Within GGA-PBEsol, the (112̄0) face of AgInSe₂ (silver indium selenide) (P3m1) (6.4 Å film) is found to have an ionization potential (IP) of 5.35 eV.
The (010) face of In₄AlP₃Sb₂ (Cm) (4.3 Å film) was studied in revPBE+D3(BJ), where its ionization potential (IP) equals 5.19 eV.
Within r²SCAN, the (11-20) surface of alpha-GeTe (R3m) (6.3 Å film) is found to have an ionization potential (IP) of 5.11 eV.
Within HSE, the (110) face of MgAgAs-type LuNiSb (4.4 Å film) is found to have an ionization potential (IP) of 3.60 eV.
Within PBE+D3(BJ), the (110) face of Li₃As (lithium arsenide) (Fm3̄m) (19.5 Å film) is found to have an ionization potential (IP) of 3.93 eV.
A nanosheet of InTe (indium monotelluride) (P6₃/mmc) (2 layers) was studied in PBE+D3(BJ), where its ionization potential (IP) equals 5.05 eV.
Within revPBE, the (11-20) surface of Ga2PAs (P3m1) (7.8 Å film) is found to have an ionization potential (IP) of 5.20 eV.
Within r2SCAN+rVV10, a (112̄0)-oriented film of TlBiTe₂ (thallium bismuth telluride) (about 11 Å thick) is found to have an ionization potential (IP) of 4.39 eV.
Experimentally, GaN (P63mc) has an ionisation energy of 7.5 eV (p-type; sum of electron affinity and band gap). The (110) face of zinc blende gallium nitride (11.1 Å film) was studied in PBEsol+D3(BJ), where its ionization potential (IP) equals 5.84 eV.
Within GGA-PBEsol, the (001) face of orthorhombic lanthanum scandate (11.3 Å film) is found to have an ionization potential (IP) of 5.57 eV.
Measurements on SnO2 (P42/mnm) find an ionisation energy of 7.9 eV. The (0001) face of SnO₂ (tin dioxide) (P3₂21) (6.4 Å film) was studied in HSE06@PBE, where its ionization potential (IP) equals 9.38 eV.
The (112̄0) face of LiSbTe₂ (P3̄m1) (4.3 Å film) was studied in HSE06@PBE, where its ionization potential (IP) equals 4.81 eV.